Compound, Space group, Case, Theory, Result
Cs4ZnGa2SnTe8, P2, -, DFT-r2SCAN, theoretical band gap E_g 1.53 eV
Hf2IrAl3, No. 194, -, DFT-r2SCAN, total magnetic moment per atom 0.20 μB/atom
LiCuAl4, No. 139, -, DFT-r2SCAN, electron-phonon resistivity at 300 K 8.4 μΩ-cm
ZnInGaGeN4, No. 82, temperature: 300, DFT-r2SCAN, c-axis κ_lat at room temperature from first-principles Boltzmann transport (r²SCAN) 50.79 W/(m·K)
Hf2BeGeTe, No. 187, -, "r2SCAN+rVV10, quasi-harmonic to first order", r²SCAN linear thermal expansion coefficient α_c at room temperature 10.6 ppm/°C
V2Cr2SiB6, Cmmm, "(131) surface, no spin", DFT-r2SCAN, E_vac − E_F 4.72 eV
VSi2O6, No. 15, -, "Meep, on r2SCAN+U with the gap of HSE06", polarization extinction ratio (PER) of the wire grid at 193 nm 10.1 dB; pass-axis transmittance of the wire grid at 193 nm 49 %
Tl2CaS2, No. 166, -, DFT-HSE06, theoretical minimum vertical gap between the valence and conduction bands 2.22 eV; theoretical band gap including spin-orbit coupling 1.60 eV
Y2V2O7, No. 227, -, "r2SCAN, for the best-conducting or the mean polarisation", photon energy at which the interband ε_2 reaches 1 for the best-conducting or the mean polarization 0.45 eV
SrC6H, No. 187, -, DFT-r2SCAN, theoretical density 3.13 g/cm³; E_hull (compound itself excluded from the hull) -5 meV per atom; cohesion energy 6.39 eV per atom; density of states at the Fermi level 0.21 per eV per atom
Tl2In3Ga3Te14, No. 82, (101) facet, DFT-r2SCAN, specific surface energy 0.23 J/m²
K3PtAu3, Cmcm, -, r2SCAN+rVV10, total magnetic moment per atom 0.00 μB/atom
KMgPO4, No. 4, -, DFT-r2SCAN, mean atomic volume 14.5 A^3/atom
LiTi2Te4, No. 164, -, r2SCAN+rVV10, shear elastic modulus 24 GPa; Young's modulus 59 GPa
HgIn4Br5, P4/m, -, "r2SCAN+rVV10, with independent particles", film extinction coefficient at 193 nm 1.90; film refractive index at 193 nm 1.30; film thickness required to reach an optical density of 3 at 193 nm 58 nm
Ca2MgN2, P21/c, -, DFT-HSE06, theoretical band gap E_g 2.42 eV